Simulation summary

tetragonal CaLa2Li3 (#123) by BEEF-vdW => ΔH_f 0.1 eV per atom